Simulation summary

* rhombohedral Al4PtSi in R-3m, #166, (10-10) face, thickness t = 7.3 Å: r2SCAN surface energy 1.30 J/m2
* monoclinic SnAu3Ag in C2/c, #15, (010) face, thickness t = 14.8 Å: HSE06 (remark: doubtful: it includes the strain energy of another functional's geometry) surface energy 0.88 J/m2
* tetragonal MoV8 in I4/mmm, #139, (101) face, thickness t = 11.3 Å: MACE-MPA-0 (machine-learned potential) surface energy 2.78 J/m2
* D019 Ir3W, (10-11) face, thickness t = 9.7 Å: PBEsol surface energy 3.68 J/m2